Al2GaN3 (P3m1) (at 3 GPa) was studied in DFT (PBEsol), where its min. optical phonon freq. at Γ (imag. as negative) equals 143.3 cm-1, its mean phonon thermal conductivity κph at a temperature of 300 K equals 141.9 W/m-K, its κL (⊥ c, 300 K) equals 170.6 W/m-K, its c-axis phonon thermal conductivity κph at room temperature equals 84.72 W/m-K and its mean phonon thermal conductivity κph at room temperature, excluding phonon-isotope scattering equals 150.2 W/m-K. Within DFT (PBEsol), boron nitride (F-43m) (+0.75% shear strain between [110] and [001]) is found to have a min. optical phonon freq. at Γ (imag. as negative) of 1037 cm-1, a mean phonon thermal conductivity κph at a temperature of 300 K of 854.4 W/m-K and a mean phonon thermal conductivity κph at room temperature, excluding phonon-isotope scattering of 1802 W/m-K. Measurements on unstrained BN (cubic, F-43m) find a thermal conductivity of 760 W/(m K) (300 K). GaInS2Se (Cmc21) (-1.5% uniaxial strain along [010]) was studied in DFT-LDA, where its min. optical phonon freq. at Γ (imag. as negative) equals 39.69 cm-1. Se4Sn3 (Pbam) was studied in PET-MAD-S 1.6 (machine-learned potential) (remark: doubtful: it relaxed to a cell whose proportions differ from the given one's by over 8%), where its min. optical phonon freq. at Γ (imag. as negative) equals 24.37 cm-1. Within DFT (PBEsol), alpha-Ti (P63/mmc) is found to have a min. optical phonon freq. at Γ (imag. as negative) of 128.2 cm-1. Within SevenNet-0 (machine-learned potential), CsGaInO4Rb (P2/m) is found to have a min. optical phonon freq. at Γ (imag. as negative) of -57.21 cm-1. As2Cs2K2Zn (R-3m) (on the lattice of Cs2K2ZnSb2) was studied in HSE06 hybrid DFT, where its min. optical phonon freq. at Γ (imag. as negative) equals 31.73 cm-1. Within DFT (PBEsol), As2PbSi (I-42d) is found to have a min. optical phonon freq. at Γ (imag. as negative) of 32.11 cm-1.